DFT results

transition-state theory on RPBE run on isolated Ge adatom on Ni(111) (remark: the same calculation in r2SCAN+rVV10 missed its lab check on barriers) finished: site-to-site jump frequency per path along the easiest direction at 25 °C = 6.1e+10 s⁻¹
transition-state theory on r²SCAN+rVV10 with PBEsol's prefactor run on single Ta adatom on Ti(0001) with both in-plane lattice constants reduced by 1.5% (remark: not checked against measurements; functionals disagree on its spin; only a scale, as the barrier is under 3 kT) finished: site-to-site jump frequency per path along the easiest direction at 25 °C = 6.1e+11 s⁻¹, site-to-site jump frequency per path along the easiest direction at 100 °C = 7.2e+11 s⁻¹, site-to-site jump frequency per path along the easiest direction at 250 °C = 8.8e+11 s⁻¹, site-to-site jump frequency per path along the easiest direction at 400 °C = 9.8e+11 s⁻¹
transition-state theory on HSE06//r²SCAN+rVV10 with r²SCAN+rVV10's prefactor run on individual cobalt adatom on the surface of monolayer 1T-ZrS2 (remark: the same calculation in r2SCAN+rVV10 missed its lab check on barriers; the program warned about an electronic state; may depend on the cell and k-mesh; assumes that the spin changes freely along the path) finished: site-to-site jump frequency per path along the easiest direction at 25 °C = 7500 s⁻¹, site-to-site jump frequency per path along the easiest direction at 100 °C = 450000 s⁻¹, site-to-site jump frequency per path along the easiest direction at 250 °C = 4.8e+07 s⁻¹, site-to-site jump frequency per path along the easiest direction at 400 °C = 6.4e+08 s⁻¹
transition-state theory on PBEsol with r²SCAN+rVV10's prefactor run on a single Ag adatom on bare monoclinic HfO2(-111) (remark: the same calculation in r2SCAN+rVV10 missed its lab check on barriers) finished: site-to-site jump frequency per path along the easiest direction at 25 °C = 2.2e+07 s⁻¹, site-to-site jump frequency per path along the easiest direction at 100 °C = 2.2e+08 s⁻¹, site-to-site jump frequency per path along the easiest direction at 250 °C = 3.2e+09 s⁻¹, site-to-site jump frequency per path along the easiest direction at 400 °C = 1.4e+10 s⁻¹
transition-state theory on RPBE with r²SCAN+rVV10's prefactor run on a single H adatom on bare TiC(100) (remark: the same calculation in r2SCAN+rVV10 missed its lab check on barriers) finished: site-to-site jump frequency per path along the easiest direction at 25 °C = 4.4e-05 s⁻¹, site-to-site jump frequency per path along the easiest direction at 100 °C = 0.091 s⁻¹, site-to-site jump frequency per path along the easiest direction at 250 °C = 530 s⁻¹, site-to-site jump frequency per path along the easiest direction at 400 °C = 62000 s⁻¹
transition-state theory on r²SCAN+rVV10 with PBEsol's prefactor run on isolated Cr adatom on Pd(111) (remark: this method missed its lab check on barriers; the slab's magnetism may be an artefact) finished: site-to-site jump frequency per path along the easiest direction at 25 °C = 1e+11 s⁻¹
transition-state theory on r²SCAN+rVV10 run on a single Mo adatom on Ta(110) under 1.5% of biaxial tension (remark: not checked against measurements) finished: site-to-site jump frequency per path along the easiest direction at 25 °C = 9.5 s⁻¹, site-to-site jump frequency per path along the easiest direction at 100 °C = 1900 s⁻¹, site-to-site jump frequency per path along the easiest direction at 250 °C = 830000 s⁻¹
transition-state theory on RPBE with r²SCAN+rVV10's prefactor run on a single P adatom on Pt(111) (remark: the same calculation in r2SCAN+rVV10 missed its lab check on barriers) finished: site-to-site jump frequency per path along the easiest direction at 25 °C = 12000 s⁻¹, site-to-site jump frequency per path along the easiest direction at 100 °C = 670000 s⁻¹, site-to-site jump frequency per path along the easiest direction at 250 °C = 6.7e+07 s⁻¹, site-to-site jump frequency per path along the easiest direction at 400 °C = 8.7e+08 s⁻¹
transition-state theory on RPBE with r²SCAN+rVV10's prefactor run on single adsorbed nickel atom on (0001)-oriented ruthenium strained 3% in biaxial tension (remark: not checked against measurements) finished: site-to-site jump frequency per path along the easiest direction at 25 °C = 3.8e+06 s⁻¹, site-to-site jump frequency per path along the easiest direction at 100 °C = 6.1e+07 s⁻¹, site-to-site jump frequency per path along the easiest direction at 250 °C = 1.5e+09 s⁻¹, site-to-site jump frequency per path along the easiest direction at 400 °C = 8.5e+09 s⁻¹
transition-state theory on r²SCAN+rVV10 run on isolated Na adatom on Ir(111) (remark: this method missed its lab check on barriers; only a scale, as the barrier is under 3 kT) finished: site-to-site jump frequency per path along the easiest direction at 25 °C = 5.6e+11 s⁻¹, site-to-site jump frequency per path along the easiest direction at 100 °C = 6.5e+11 s⁻¹, site-to-site jump frequency per path along the easiest direction at 250 °C = 7.8e+11 s⁻¹, site-to-site jump frequency per path along the easiest direction at 400 °C = 8.6e+11 s⁻¹
transition-state theory on rev-vdW-DF2 with r²SCAN+rVV10's prefactor run on single Sn adatom on a WSe2 monolayer (remark: the same calculation in r2SCAN+rVV10 missed its lab check on barriers) finished: site-to-site jump frequency per path along the easiest direction at 25 °C = 1.4e+07 s⁻¹, site-to-site jump frequency per path along the easiest direction at 100 °C = 1.1e+08 s⁻¹, site-to-site jump frequency per path along the easiest direction at 250 °C = 1.1e+09 s⁻¹, site-to-site jump frequency per path along the easiest direction at 400 °C = 4.1e+09 s⁻¹
transition-state theory on RPBE with r²SCAN+rVV10's prefactor run on isolated F adatom on Au(111) (remark: the same calculation in r2SCAN+rVV10 missed its lab check on barriers; only a scale, as the barrier is under 3 kT) finished: site-to-site jump frequency per path along the easiest direction at 100 °C = 2.7e+11 s⁻¹, site-to-site jump frequency per path along the easiest direction at 250 °C = 5.6e+11 s⁻¹, site-to-site jump frequency per path along the easiest direction at 400 °C = 8.4e+11 s⁻¹
transition-state theory on r²SCAN+rVV10 run on isolated Ga adatom on H-terminated Si(100)-(2×1) (one H per dimer atom) (remark: this method missed its lab check on barriers) finished: site-to-site jump frequency per path along the easiest direction at 25 °C = 1.4e+10 s⁻¹, site-to-site jump frequency per path along the easiest direction at 100 °C = 3.8e+10 s⁻¹
transition-state theory on PBEsol run on isolated Zn adatom on Rh(111) (remark: the same calculation in r2SCAN+rVV10 missed its lab check on barriers) finished: site-to-site jump frequency per path along the easiest direction at 25 °C = 2.5e+10 s⁻¹, site-to-site jump frequency per path along the easiest direction at 100 °C = 5.9e+10 s⁻¹
transition-state theory on r²SCAN+rVV10 run on isolated Ir adatom on Nb(110) (remark: this method missed its lab check on barriers) finished: site-to-site jump frequency per path along the easiest direction at 25 °C = 68 s⁻¹, site-to-site jump frequency per path along the easiest direction at 100 °C = 7400 s⁻¹, site-to-site jump frequency per path along the easiest direction at 250 °C = 1.6e+06 s⁻¹, site-to-site jump frequency per path along the easiest direction at 400 °C = 3.1e+07 s⁻¹
transition-state theory on RPBE with rev-vdW-DF2's prefactor run on isolated In adatom on the bare RuAl(110) surface (remark: the same calculation in r2SCAN+rVV10 missed its lab check on barriers) finished: site-to-site jump frequency per path along the easiest direction at 25 °C = 5.1e+08 s⁻¹, site-to-site jump frequency per path along the easiest direction at 100 °C = 3e+09 s⁻¹, site-to-site jump frequency per path along the easiest direction at 250 °C = 2.3e+10 s⁻¹, site-to-site jump frequency per path along the easiest direction at 400 °C = 7.2e+10 s⁻¹
transition-state theory on r²SCAN+rVV10 run on single B adatom on bare W-terminated WC(0001) (remark: this method missed its lab check on barriers) finished: site-to-site jump frequency per path along the easiest direction at 25 °C = 7.5e+09 s⁻¹, site-to-site jump frequency per path along the easiest direction at 100 °C = 2.9e+10 s⁻¹, site-to-site jump frequency per path along the easiest direction at 250 °C = 1.4e+11 s⁻¹, site-to-site jump frequency per path along the easiest direction at 400 °C = 3.3e+11 s⁻¹
transition-state theory on r²SCAN+rVV10 with rev-vdW-DF2's prefactor run on single Au adatom on θ-TaN(0001) where NH fills every position of the next N (remark: this method missed its lab check on barriers; the program warned about an electronic state; the slab's magnetism may be an artefact; an idealized termination; only a scale, as the barrier is under 3 kT) finished: site-to-site jump frequency per path along the easiest direction at 25 °C = 2.8e+11 s⁻¹, site-to-site jump frequency per path along the easiest direction at 100 °C = 3.2e+11 s⁻¹, site-to-site jump frequency per path along the easiest direction at 250 °C = 3.6e+11 s⁻¹, site-to-site jump frequency per path along the easiest direction at 400 °C = 3.9e+11 s⁻¹
transition-state theory on HSE06//r²SCAN+rVV10 with r²SCAN+rVV10's prefactor run on a single Zr adatom on bare AlN(10-10) (remark: the same calculation in r2SCAN+rVV10 missed its lab check on barriers; assumes that the spin changes freely along the path) finished: site-to-site jump frequency per path along the easiest direction at 25 °C = 0.0076 s⁻¹, site-to-site jump frequency per path along the easiest direction at 100 °C = 8.0 s⁻¹, site-to-site jump frequency per path along the easiest direction at 250 °C = 22000 s⁻¹, site-to-site jump frequency per path along the easiest direction at 400 °C = 1.8e+06 s⁻¹
transition-state theory on r²SCAN+rVV10 run on single Mo adatom on Al(111) with both in-plane lattice constants reduced by 3% (remark: not checked against measurements; the adatom is metastable, as it's lower once it enters or rearranges the surface; functionals disagree on its spin; the prefactor is assumed, and may be tenfold off) finished: site-to-site jump frequency per path along the easiest direction at 25 °C = 2.6e+08 s⁻¹, site-to-site jump frequency per path along the easiest direction at 100 °C = 2.5e+09 s⁻¹, site-to-site jump frequency per path along the easiest direction at 250 °C = 3.5e+10 s⁻¹, site-to-site jump frequency per path along the easiest direction at 400 °C = 1.6e+11 s⁻¹
transition-state theory on RPBE run on isolated Os adatom on Fe(100) (remark: the same calculation in r2SCAN+rVV10 missed its lab check on barriers) finished: site-to-site jump frequency per path along the easiest direction at 25 °C = 4.1e-05 s⁻¹, site-to-site jump frequency per path along the easiest direction at 100 °C = 0.10 s⁻¹, site-to-site jump frequency per path along the easiest direction at 250 °C = 730 s⁻¹, site-to-site jump frequency per path along the easiest direction at 400 °C = 100000 s⁻¹
transition-state theory on rev-vdW-DF2 with r²SCAN+rVV10's prefactor run on single Cl adatom on a MoTe2 monolayer (remark: the same calculation in r2SCAN+rVV10 missed its lab check on barriers; only a scale, as the barrier is under 3 kT) finished: site-to-site jump frequency per path along the easiest direction at 25 °C = 7.6e+11 s⁻¹, site-to-site jump frequency per path along the easiest direction at 100 °C = 9.1e+11 s⁻¹, site-to-site jump frequency per path along the easiest direction at 250 °C = 1.1e+12 s⁻¹, site-to-site jump frequency per path along the easiest direction at 400 °C = 1.3e+12 s⁻¹
transition-state theory on PBEsol with r²SCAN+rVV10's prefactor run on a single Ni adatom on Mg(0001) (remark: the same calculation in r2SCAN+rVV10 missed its lab check on barriers; the adatom is metastable, as it's lower once it enters or rearranges the surface) finished: site-to-site jump frequency per path along the easiest direction at 25 °C = 4.6e+10 s⁻¹, site-to-site jump frequency per path along the easiest direction at 100 °C = 1e+11 s⁻¹
transition-state theory on PBEsol run on isolated Cu adatom on V(110) (remark: the same calculation in r2SCAN+rVV10 missed its lab check on barriers) finished: site-to-site jump frequency per path along the easiest direction at 25 °C = 4.1e+08 s⁻¹, site-to-site jump frequency per path along the easiest direction at 100 °C = 2.1e+09 s⁻¹, site-to-site jump frequency per path along the easiest direction at 250 °C = 1.4e+10 s⁻¹, site-to-site jump frequency per path along the easiest direction at 400 °C = 4e+10 s⁻¹